Computed values

Task: estimate the Boltzmann transport at a constant relaxation time (r²SCAN's bands fitted to HSE06's, with spin-orbit coupling) result for BiK2O6V [Pnma] (temperature: 900, bands: hse06, doping: 19).
Answer: S (ne = 10¹⁹ cm⁻³, T = 900 K, constant τ) -513 uV/K, transport effective mass at an electron density of 10¹⁹ cm⁻³ and 900 K 1.42 mₑ, Fermi surface complexity factor at an electron concentration of 10¹⁹ cm⁻³ and 900 K 1.4, n-type PF_max (900 K, τ = 10 fs) 28.5 μW/(cm K²), n-type PF_max (best axis, 900 K, τ = 10 fs) 85.4 μW/(cm K²) and thermoelectric power factor (PF) anisotropy ratio, best/worst axis, with electron doping optimized for the best axis (T = 900 K) 293.2